DFT results

Crystal, Symmetry, System, Functional, Remark, Result
gaseous tris(dimethylamido)indium (In(NMe2)3), -, "N atom (bonded to 2 C and In; one of 3 alike), free molecule", r2SCAN ΔSCF on r2SCAN+rVV10 geometries, "its lab check passed, but lacked some of these elements", "N 1s ionization potential (IP, relative to vacuum, aligned to one experimental line) 403.22 eV; N 1s binding energy shift relative to N bonded to 3 H in gas-phase NH₃ -2.30 eV; N 1s CLS in the initial-state approximation, relative to N bonded to 3 H in an isolated NH₃ molecule 0.06 eV; final-state relaxation contribution to the N 1s chemical shift from nitrogen bonded to 3 hydrogen atoms in the free NH₃ molecule -2.36 eV"
"α-In₂Se₃/α-In₂Se₃ bilayer (top layer fourfold side up, bottom layer fourfold side down, stacking AbBcA BaCcB)", -, "under -1% biaxial strain, stacking listed bottom to top, anions in uppercase", r2SCAN+rVV10, "not checked against measurements; a layer's own planes slip at some shifts, so it may keep its form only by symmetry", interlayer gap Δz between the interfacial atomic planes 3.095 Å; ΔV (top vacuum − bottom vacuum) 16.8 mV; in-plane rigid-layer mode frequency 12.0 1/cm; layer-breathing phonon frequency with the layers treated as rigid 21.1 1/cm; change in average atomic-site electrostatic potential from the bottom layer to the top layer 16.6 mV; electron transfer from the bottom layer to the top layer -0.59 ×10¹² cm⁻²
unsupported 5-cation-layer HfO₂ (101) slab cleaved from the tetragonal P42/nmc phase, -, "Miller indices referred to a 3.6 × 3.6 × 5.2 Å cell, 6 H₂O adsorbed per 45 Å² surface cell on each side", r2SCAN+rVV10, not checked against measurements, mean metal–ligand bond length of surface OH species attached to 3 metal centres 2.34 Å; average net charge from Bader analysis of surface OH attached to 3 metal centers -0.71 e; average Bader charge of surface H₂O not bonded to any cation 0.00 e; mean cation–H₂O bond distance for 1-fold coordinated H₂O at the surface 2.50 Å; mean net Bader charge of H₂O attached to 1 cation at the surface -0.02 e
Ir, "Fm3̄m, cubic", Te on a lattice site, LAK + defect scattering theory, spin-orbit coupling would change it, "residual resistivity increase per at.% of defects, dilute limit 4.81 μΩ cm per at.%"
OH-terminated α-cristobalite SiO₂(101) bearing 4.9 single Si–OH groups per square nanometer, -, "F atom (bonded to Ta; F-Ta 1.84 Å) of intact adsorbed TaF5, 0.61 nm⁻² coverage", HSE06 ΔSCF on r2SCAN+rVV10 geometries, not checked against measurements, F 1s core-electron binding energy shift (ΔCEBE) from F attached to Ta by a bond of 1.84 Å in gaseous TaF₅ -1.16 eV
CHCCH adsorbed on N/Ti-terminated TiN(100), -, -, optB88-vdW//rev-vdW-DF2, the same calculation in rev-vdW-DF2 missed its lab check, formation energy referenced to gas-phase CH₄ and H₂ 4.99 eV
an O vacancy in a stack of monoclinic HfO2(010) between TiN(001) electrodes with 3.7 more O per nm², -, "2.0 Å from the electrode's outer plane at interface 2, at a site bonded to 2 Hf + 1 Ti, 9.4×10¹³ per cm²", r2SCAN meta-GGA, one site in one model; the defect moves or rebonds away from this site; includes another atom's leaving its site; includes a wider rearrangement of the stack; not checked against measurements, "ΔE_f at the gate-electrode Fermi level, O₂ molecules as reference 4.00 eV; scavenging energy to move this site's O into the electrode (negative if favourable), on an inner site of the electrode's N, which is pushed towards the interface or into it 4.92 eV; ΔE_scav for O from this site into a N vacancy already present in the electrode (< 0 favourable) -0.34 eV; interface segregation energy of O from this site, nearer interface (negative if favourable) 1.65 eV"
zinc-blende Si₀.₅Ge₀.₅, "F4̄3m, cubic", "Rh substitutional on Si, alloy with ordered site occupancy, spin-only moment 1 μ_B at charge state 0, 0 μ_B at charge state -1", r2SCAN meta-GGA, the same atoms are lower as another defect; such energies were too low in their lab check, vertical photoionization energy for electron emission from charge state -1 0.28 eV; vertical photoluminescence energy for hole capture at charge -1 0.49 eV
an extra Na atom in amorphous InGaZnO4, -, "charge +1, mean over cells", PBEsol on r2SCAN geometries, not checked against measurements; a learned potential made the glass, diffusion barrier for 10 Å of travel starting at the global-minimum site 1.89 eV
"layered hexagonal GaN doped with 8.33 cat% Y, held flat", -, "wz (0001) in-plane lattice, ε_∥ = +1%, 1 SQS, Ga₄₄Y₄N₄₈", DFT (PBEsol), not checked against measurements, cell parameter a 3.268 Å; lattice parameter c 4.989 Å
B_Si at the (211) twin boundary in C11b MoSi₂, -, 1 solute atom per 0.85 nm², DFT (PBEsol), not checked against measurements, "E_seg,min (from a substitutional site in bulk MoSi₂, negative if bound) -1.06 eV"
"InGaZnO₄ (amorphous, quench rate = 3 K/ps)", -, "O atom (bonded to 1 In, 1 Ga and 1 Zn; 3.28 Å from the defect) at an O vacancy holding one H (charge +1; as H on metal; the missing O was bonded to 2 In, 1 Ga and 1 Zn; nearest metals In at 2.1 Å, Zn at 2.2 Å, Ga at 2.2 Å, In at 2.8 Å and Ga at 3.3 Å)", HSE06 on r2SCAN geometries, such values missed their lab check; a learned potential made the glass; includes a lasting rearrangement of the glass, electric quadrupole coupling constant C_Q of the O-17 nucleus 4.97 MHz
BHCl₂ on the (0001) surface of cobalt, -, -, detailed balance with unit sticking on optB88-vdW//rev-vdW-DF2, the same calculation in rev-vdW-DF2 missed its lab check on binding energies, log10 of the desorption rate constant in s⁻¹ at 200 °C 0.7; log10 of the desorption rate constant in s⁻¹ at 300 °C 3.5; log10 of the desorption rate constant in s⁻¹ at 400 °C 5.4
amorphous Al₂O₃ with a surface OH density of 7.2 nm⁻², -, "surface O atom (bonded to H, and to O of the adsorbate; accepting an H bond from O; 0.2 Å above the adsorbate-free surface's top heavy atom) beside reacted atomic O (turned into HO2 (with OH from the slab, on Al)), 0.90 nm⁻² coverage", PBEsol ΔSCF on r2SCAN+rVV10 geometries, "one small patch, and a learned potential made the glass; the surface is metastable, as it has a lower form; other products may be lower; less sure, as electrons probably drifted into a level that the hole pulls down", O 1s core-electron binding energy (CEBE) from the adsorbate-free substrate's vacuum level on a scale anchored to one measured line 538.85 eV; O 1s binding energy shift relative to the substrate peak 2.81 eV
gas-phase reaction In(OiPr) → InH + Me2CO, -, -, CCSD(T)//PBE0-D3(BJ), not checked against measurements, ΔH_rxn at 298 K 152.8 kJ mol⁻¹
gas-phase dissociative electron attachment e⁻ + GaMe(OH)2 → Ga(OH)2 + CH3⁻, -, -, ωB97M-V//ωB97X-D3(BJ), not checked against measurements, thermodynamic threshold energy at 0 K 3.19 eV
"polar orthorhombic (Pca21) ZrO2 with Ca on 3.12% of the cation sites, compensating vacancies on 1.56% of the O sites and uncompensated vacancies on 1.56% of the O sites", -, "stress-free, one quasi-random Zr31CaO62 cell", DFT (PBEsol), not checked against measurements, "mean static dielectric constant at fixed strain 26.9; mean electronic dielectric constant 5.67; low-frequency dielectric constant along [100], the long axis, at constant strain 22.7; b-axis static k value at fixed strain 28.4; static relative permittivity ε_r along the polar c-axis at constant strain 29.6"
undercoordinated N atom with a dangling bond and back bonds to two Ga and one Al near the interface between Al₂O₃ and (0001) Al₀.₂₅Ga₀.₇₅N, -, "1.3 Å deep in Al₀.₂₅Ga₀.₇₅N, interface 2, N-face (0001̄) Al₀.₂₅Ga₀.₇₅N/Al₂O₃", HISS, one site in one model; the same calculation in HSE06 failed its lab check on Si and SiC, (0/-1) charge transition level above the VBM of Al₀.₂₅Ga₀.₇₅N 2.01 eV
adsorbate-free Ru(0001), -, "band of the Ru-C stretch of CH bonded to two C and Ru (mixed with the Ru-N stretch of NH bonded to C and Ru; the lower in wavenumber of 2 such; one mode per cell) at the reacting site after the step aniline → NHPh* + H* (aniline dissociates at a bond to H), cell covering 1.0 square nanometres", DFT (PBEsol), such values missed their lab check in r2SCAN+rVV10; the product may have lower forms, harmonic frequency 473 1/cm
a free-standing (001) film of 4 cation layers cut from α-PbO2-type (Pbcn) TiO2, -, "indexed on a 4.5 × 5.5 × 4.9 Å cell, bare", r2SCAN+rVV10, not checked against measurements, cation Bader charge averaged over cation layer 1 on both sides (layer 1 = outermost) 2.29 e; cation Bader charge averaged over cation layer 2 on both sides (layer 1 = outermost) 2.34 e
PF2 adsorbed on Rh(211), -, -, rev-vdW-DF2, -, "q_ads (Bader) 0.10 e; adsorbate-induced work function change, one adsorbate per 1.07 nm² 0.32 eV; largest harmonic frequency of the adsorbed species 813 1/cm"
Ti-terminated rock-salt TiN(111) / bcc W(110) junction, -, "listed bottom to top, 9:10 surface-cell match, strain ≤ 0.9%, close-packed rows parallel", PBEsol+SOC + Landauer transport, the same calculation in r2SCAN missed its lab check on sharp joins of pure metals; an idealized interface, area-specific resistance 1.89 fΩ m²; ⟨R⟩ for electrons incident from the bottom TiN 74.2 %; mean electron reflection probability for incidence from the upper W 54.7 %; G/A (Landauer) 0.3405 ×10¹⁵ S/m²
β-Si3N4(0001) with 6.0 NH2 and 6.0 NH per nm², -, "etch step (*N)SiF3 + H2(g) → *NH + SiHF3(g) (H2 breaking the last Si-N back bond; once the site has reacted with 2 HF; the site also has a dative bond), 1.50 nm² cell", HSE06-D3(BJ)//r2SCAN+rVV10 with a CCSD(T) cluster correction, r2SCAN+rVV10 missed its lab check on barriers; the reference surface relaxed to a lower form, activation energy E_a with respect to the adsorbed reactant state 2.10 eV; E_TS (relative to separated reactants) 2.02 eV; reverse barrier from the adsorbed products 1.85 eV
"NH₂/NH₃-terminated AlN(0001) (3:1, one adsorbate on each top Al atom)", -, "Cl atom (bonded to Al of the surface; accepting 4 H bonds from N) of reacted Si2Cl6 (split into Cl5H2NSi2 (with NH2 from the slab, with no bond to the surface) and Cl (on Al)), 1.00 nm⁻² coverage", r2SCAN on r2SCAN+rVV10 geometries, the slab has an unscreened polarization field; other products may be lower, "Q_Bader of Cl (ground state) -0.81 e; final-state Bader charge of Cl, including the core-hole charge -0.04 e; adsorbate's uptake of Bader electrons in response to core ionisation (overstates the charge transfer) 0.17"